Calculated properties

Compound  Symmetry  Functional  Static dielectric constant
AlCdRbBr6  P312  r²SCAN  7